Simulation summary

formula; system; method; remark; result
MgZnO₂(Pmc21):F_O 6.25%, 2.6×10²¹ cm⁻³; ordered alloy, periodic array of neutral dopants, site beside 2 Mg and 2 Zn, at the undoped r2SCAN lattice, site symmetry m, no spin-orbit coupling; HSE06 on r2SCAN geometries; not checked against measurements; calculated band gap of the undoped host 3.845 eV
As-doped InGaZnO₄ (R3m, 11.1% of Zn sites substituted, 1.4×10²¹ cm⁻³); crystal with Ga and Zn in separate layers, periodic array of neutral dopants, at the undoped r2SCAN lattice, site symmetry 1, no spin-orbit coupling; LAK on r2SCAN geometries; not checked against measurements; calculated band gap of the undoped host 1.981 eV
Si₃Ge in the P-4m2 structure with 0.521% substitution of Si by C (1.9×10²⁰ cm⁻³); ordered alloy, periodic array of neutral dopants, site beside 4 Si, at the undoped r2SCAN lattice, site symmetry -42m, no spin-orbit coupling; LAK on r2SCAN geometries; not checked against measurements; calculated band gap of the undoped host 0.929 eV
MgZnO₂(Pmc21):Sb_Mg 12.5%, 2.6×10²¹ cm⁻³; ordered alloy, periodic array of neutral dopants, at the undoped r2SCAN lattice, site symmetry m, no spin-orbit coupling; HSE06 on r2SCAN geometries; not checked against measurements; calculated band gap of the undoped host 3.845 eV
ZnTe (space group F-43m) doped with 5.6×10²⁰ cm⁻³ I occupying 3.12% of the Te sublattice; periodic array of neutral dopants, at the undoped r2SCAN+rVV10 lattice, no spin-orbit coupling; DFT (r2SCAN); not checked against measurements; calculated band gap of the undoped host 1.862 eV
P-doped InGaZnO₄ (R3m, 11.1% of Zn sites substituted, 1.4×10²¹ cm⁻³); crystal with Ga and Zn in separate layers, periodic array of neutral dopants, at the undoped r2SCAN lattice, site symmetry m, no spin-orbit coupling; HSE06 on r2SCAN geometries; not checked against measurements; calculated band gap of the undoped host 2.995 eV
3C polytype of SiC (F-43m) with zinc substituting for 6.25% of the carbon at a dopant density of 3.0×10²¹ cm⁻³; periodic array of neutral dopants, at the undoped r2SCAN lattice, no spin-orbit coupling; TASK on r2SCAN geometries; not checked against measurements; calculated band gap of the undoped host 1.990 eV
rutile GeO₂:W (P42/mnm) with W_Ge on 6.25% of Ge sites, 2.2×10²¹ cm⁻³; periodic array of neutral dopants, at the undoped r2SCAN lattice, site symmetry mmm, no spin-orbit coupling; HSE06 on r2SCAN geometries; not checked against measurements; calculated band gap of the undoped host 3.719 eV
GaP (F-43m) with Sn on 3.12% of the Ga sites (7.7×10²⁰ cm⁻³); periodic array of neutral dopants, at the undoped r2SCAN lattice, no spin-orbit coupling; TASK on r2SCAN geometries; not checked against measurements; calculated band gap of the undoped host 2.371 eV
InGaZnO4 (R3m) with Tl on 25% of the Zn sites (3.1×10²¹ cm⁻³); crystal with Ga and Zn in separate layers, periodic array of neutral dopants, at the undoped r2SCAN lattice, no spin-orbit coupling; DFT (r2SCAN); not checked against measurements; calculated band gap of the undoped host 1.748 eV
BP (F-43m) with 6.25% of the B atoms replaced by C (2.7×10²¹ cm⁻³); periodic array of neutral dopants, at the undoped r2SCAN lattice, no spin-orbit coupling; DFT (r2SCAN); not checked against measurements; calculated band gap of the undoped host 1.412 eV
AlAs (space group F-43m) doped with 3.4×10²⁰ cm⁻³ Si occupying 1.56% of the Al sublattice; periodic array of neutral dopants, at the undoped r2SCAN lattice, no spin-orbit coupling; LAK on r2SCAN geometries; not checked against measurements; calculated band gap of the undoped host 2.168 eV
Pb-doped InGaZnO₄ (R3m, 11.1% of In sites substituted, 1.4×10²¹ cm⁻³); crystal with Ga and Zn in separate layers, periodic array of neutral dopants, at the undoped r2SCAN lattice, no spin-orbit coupling; HSE06 on r2SCAN geometries; not checked against measurements; "calculated band gap of the undoped host 2.995 eV; calculated gap between the doped cell's filled and empty bands (at the sampled k-points) 0.467 eV"
BAs (F-43m) with Ge on 1.56% of the As sites (5.7×10²⁰ cm⁻³); periodic array of neutral dopants, at the undoped r2SCAN lattice, no spin-orbit coupling; DFT (r2SCAN); not checked against measurements; calculated band gap of the undoped host 1.368 eV